DFT results

## gaseous BMe(PH3), name: methyl(phosphine)boron
B2GP-PLYP-D3(BJ)//ωB97X-D3(BJ) results
remark: a ground state's spin is unsure
Eel(S = 0) − Eel(S = 1): 0.08 eV

## gaseous Zr(OH)⁻, triplet, anion of: hydroxozirconium
B2GP-PLYP-D3(BJ)//ωB97X-D3(BJ) results
remark: the singlet is spin-contaminated, so the true gap is probably about twice this; spin-contaminated
Eel(S = 0) − Eel(S = 1): 0.22 eV

## gaseous MoClBr2⁺, triplet, cation of: dibromochloromolybdenum
PBE0-D3(BJ)//ωB97X-D3(BJ) results
remark: the singlet is spin-contaminated, so the true gap is probably about twice this
Eel(S = 0) − Eel(S = 1): 0.28 eV

## gaseous MoBr2(CO)4, name: dibromotetracarbonylmolybdenum
ωB97M-V//ωB97X-D3(BJ) results
remark: the singlet is spin-contaminated, so the true gap is probably about twice this
Eel(S = 0) − Eel(S = 1): 0.24 eV

## gaseous TaEtCl3⁻, triplet, anion of: trichloro(ethyl)tantalum
ωB97M-V//ωB97X-D3(BJ) results
remark: the singlet is spin-contaminated, so the true gap may differ much; a ground state's spin is unsure
Eel(S = 0) − Eel(S = 1): 0.12 eV

## gaseous Ge(vinyl)⁻, triplet, anion of: vinylgermanium
r2SCAN-D4//ωB97X-D3(BJ) results
remark: the singlet is spin-contaminated, so the true gap is probably about twice this
Eel(S = 0) − Eel(S = 1): 0.17 eV

## gaseous Fe(CO)3(CNMe), name: tricarbonyl(methyl isocyanide)iron
ωB97M-V//ωB97X-D3(BJ) results
remark: a ground state's spin is unsure
Eel(S = 0) − Eel(S = 1): 0.44 eV

## gaseous MoF4, name: molybdenum tetrafluoride
ωB97M-V//ωB97X-D3(BJ) results
remark: the singlet is spin-contaminated, so the true gap is probably about twice this
Eel(S = 0) − Eel(S = 1): 0.36 eV

## gaseous P(SH), name: (sulfanyl)phosphorus
PBE0-D3(BJ)//ωB97X-D3(BJ) results
remark: the singlet is spin-contaminated, so the true gap may differ much; a ground state's spin is unsure
Eel(S = 0) − Eel(S = 1): 0.13 eV

## gaseous MoH2Cl3⁺, triplet, rearranged, cation of: trichlorodihydridomolybdenum
ωB97M-V//ωB97X-D3(BJ) results
remark: the singlet is spin-contaminated, so the true gap is probably about twice this
Eel(S = 0) − Eel(S = 1): 0.30 eV

## gaseous PtF⁺, triplet, cation of: platinum monofluoride
B2GP-PLYP-D3(BJ)//ωB97X-D3(BJ) results
remark: the singlet is spin-contaminated, so the true gap may differ much; a ground state's spin is unsure
Eel(S = 0) − Eel(S = 1): 0.14 eV

## gaseous Nb(NMe2)3, name: tris(dimethylamido)niobium
PBE0-D3(BJ)//ωB97X-D3(BJ) results
Eel(S = 0) − Eel(S = 1): 0.34 eV